Calculated properties

transition-state theory on optB88-vdW//r2SCAN+rVV10 (no better than guessing on published processes) gives the initial uptake of bis(acetylacetonato)dicarbonylruthenium after the inhibitor aniline (100 Pa; a layer with a one-molecule gap in each cell wherever it stays) on bare Ru(0001) versus amorphous SiO2 with 4.1 OH per nm² (precursor at 10 Pa) (remark: r2SCAN+rVV10 missed its lab check on sticking probabilities; first steps on ideal surfaces, not a film's selectivity; one patch of a glass that a learned potential made; the slab has a lower form; this approach missed its lab check on selectivity; uptake on Ru(0001) may be too high; uptake on SiO2 is rough) a log10 of the ratio of the uptake rate on Ru(0001) to that on SiO2 at 250 °C of 9.8 and a log10 of the ratio of the uptake rate on Ru(0001) to that on SiO2 at 350 °C of 8.8.